Simulation summary

compound  method  metal–substrate distance [Å]
Cu(111)/WO3(010) (monoclinic tungsten trioxide structure)  r²SCAN+rVV10  1.35